First-principles data

C on O's site with added F near the interface of amorphous SiO2 on amorphous InGaZnO4 (model 2), 2.0 Å into the amorphous InGaZnO4 from interface 1; DFT-HSE06 (remark: one site in one model; a nearby site is lower; a lower state of another sort isn't counted; includes a wider rearrangement of the stack; not checked against measurements); binding energy (positive if bound) relative to a free F atom (charge +2 before and after): 3.28 eV
N_O + F near the interface of amorphous Al2O3 on amorphous InGaZnO4, 2.5 angstroms inside the InGaZnO4 (amorphous) from interface 1; DFT-r2SCAN (remark: one site in one model; a nearby site is lower; a lower state of another sort isn't counted; includes a wider rearrangement of the stack; not checked against measurements); binding energy (positive if bound) relative to a free F atom (charge +2 before and after): 3.26 eV
extra F atom at the dangling bond of a Si atom bound to three C atoms in the vicinity of the SiO2/4H-SiC(1-100) interface, 0.3 Å into the 4H-SiC from interface 1; DFT-HSE06 (remark: one site in one model; the site was built around H, so may be tight; a lower structure may be missing; not checked against measurements); binding energy (positive if bound) relative to a free F atom (charge 0 before and after): 6.36 eV; binding energy (positive if bound) relative to a free F atom (Fermi level at the VBM of 4H-SiC): 4.79 eV; binding energy (positive if bound) relative to a free F atom (Fermi level at mid-gap of 4H-SiC): 6.36 eV; binding energy (positive if bound) relative to a free F atom (Fermi level at the CBM of 4H-SiC): 6.18 eV
O vacancy with added F near the amorphous HfO2/amorphous In3GaZn2O8 interface, 0.5 angstroms inside the In3GaZn2O8 (amorphous) from interface 1; HISS (remark: one site in one model; not checked against measurements); binding energy (positive if bound) relative to a free F atom (charge +1 before and after): 6.45 eV; binding energy (positive if bound) relative to a free F atom (Fermi level at the CBM of amorphous In3GaZn2O8): 4.93 eV
Si dangling bond (backed by two O and one Ge) with added F near the interface of SiO2 on Ge(001), 1.1 angstroms inside the SiO2 (amorphous) from interface 2; HISS (remark: one site in one model; a nearby site is lower; a lower state of another sort isn't counted; the site was built around H, so may be tight; a lower structure may be missing; not checked against measurements); binding energy (positive if bound) relative to a free F atom (charge 0 before and after): 6.60 eV
O vacancy with added F near the amorphous HfO2/amorphous InGaZn4O7 interface, 2.7 angstroms inside the InGaZn4O7 (amorphous) from interface 1; DFT-r2SCAN (remark: one site in one model; not checked against measurements); binding energy (positive if bound) relative to a free F atom (charge +1 before and after): 5.84 eV
a Si dangling bond (backed by one Ge, one O and one Si) with added F near the interface of HfO2/SiO2 on Si0.5Ge0.5(001) strained to Si, 0.6 Å into the Si0.5Ge0.5 from interface 1, the upper (001) face of Si0.5Ge0.5 against SiO2; DFT-HSE06 (remark: one site in one model; the site was built around H, so may be tight; a lower structure may be missing; not checked against measurements); binding energy (positive if bound) relative to a free F atom (charge 0 before and after): 5.98 eV; binding energy (positive if bound) relative to a free F atom (Fermi level at the VBM of Si0.5Ge0.5): 5.98 eV; binding energy (positive if bound) relative to a free F atom (Fermi level at mid-gap of Si0.5Ge0.5): 5.98 eV; binding energy (positive if bound) relative to a free F atom (Fermi level at the CBM of Si0.5Ge0.5): 5.98 eV
O vacancy with added F near the amorphous Al2O3/amorphous InGaZn4O7 interface, 0.4 angstroms inside the Al2O3 (amorphous) from interface 2; DFT-HSE06 (remark: one site in one model; a nearby site is lower; a lower state of another sort isn't counted; includes a wider rearrangement of the stack; an unsure charge correction; a lower structure may be missing; not checked against measurements); binding energy (positive if bound) relative to a free F atom (Fermi level at the VBM of amorphous InGaZn4O7): 2.60 eV; binding energy (positive if bound) relative to a free F atom (Fermi level at mid-gap of amorphous InGaZn4O7): 3.84 eV; binding energy (positive if bound) relative to a free F atom (Fermi level at the CBM of amorphous InGaZn4O7): 5.07 eV